{"formula": "Mg3Cu2Si", "sg": "P-3m1", "xc": "DFT (r2SCAN)", "density [g/cm³]": 3.95, "cohesive energy [eV/atom]": 2.93, "states at Fermi level [per eV per atom]": 0.268}
{"formula": "TlSnS2", "sg": "R-3m", "xc": "DFT (r2SCAN)", "density [g/cm³]": 6.47, "energy above competing phases [meV/atom]": 74, "cohesive energy [eV/atom]": 3.24, "states at Fermi level [per eV per atom]": 0.64}
{"formula": "Sc2ZrAs2Se2", "sg": "C2/m", "xc": "r2SCAN+rVV10", "density [g/cm³]": 4.96, "energy above competing phases [meV/atom]": 131, "cohesive energy [eV/atom]": 5.22, "states at Fermi level [per eV per atom]": 0.05}
{"formula": "LiPdCrF6", "sg": "P-31c", "xc": "r2SCAN+U", "net moment [μB/atom]": 0.11}
{"formula": "CeMg2Ni", "sg": "Cmcm", "xc": "DFT (r2SCAN)", "density [g/cm³]": 4.77, "energy above competing phases [meV/atom]": 34, "cohesive energy [eV/atom]": 3.18, "states at Fermi level [per eV per atom]": 0.81}
{"formula": "CsAuHg", "sg": "Imm2", "xc": "hybrid DFT (HSE06)", "theoretical band gap [eV]": 0.00}
{"formula": "HfCoGe", "sg": "Pnma", "xc": "DFT (r2SCAN)", "largest atomic moment [μB]": 1.01, "magnetisation [T]": 0.24, "size of the spin polarisation at Fermi level [%]": 18, "lead of parallel spins over the best other order [meV per magnetic atom]": 9}
{"formula": "Ni4FeO5", "sg": "I4/m", "xc": "r2SCAN+U", "largest atomic moment [μB]": 3.41, "magnetisation [T]": 0.00, "lead of parallel spins over the best other order [meV per magnetic atom]": -103}
{"formula": "NaNi2TeO6", "sg": "C2", "xc": "r2SCAN+rVV10", "volume [Å³/atom]": 12.6}
{"formula": "lithium strontium vanadate (LiSrVO4)", "sg": "I-4", "xc": "hybrid DFT (HSE06)", "theoretical least direct gap [eV]": 5.27}
{"formula": "LiSnN", "sg": "P3m1", "xc": "vdW-DF-cx", "energy of formation [eV/atom]": -0.29}
{"formula": "octaiodotrisilane (Si3I8)", "sg": "C2", "xc": "rev-vdW-DF2", "net moment [μB/atom]": 0.00}
{"formula": "RbPdCrF6", "sg": "F-43m", "case": "start: r²SCAN", "xc": "spin-polarised G0W0 from r2SCAN", "margin from the conduction edge up to the lowest empty d level by G0W0 from r2SCAN [eV]": 0.00}
{"formula": "Tl2Ni(PO4)(OH)", "sg": "P2_1", "xc": "DFT (r2SCAN)", "remark": "the magnetic order is undecided", "largest atomic moment [μB]": 1.64, "magnetisation [T]": 0.15, "lead of parallel spins over the best other order [meV per magnetic atom]": 0.0}
{"formula": "Fe4Ni5Ge3", "sg": "I-4m2", "xc": "DFT-PBEsol", "energy of formation [eV/atom]": -0.17}
{"formula": "SrCoN", "sg": "P4_2/mmc", "xc": "DFT (r2SCAN)", "theoretical band gap [eV]": 0.00}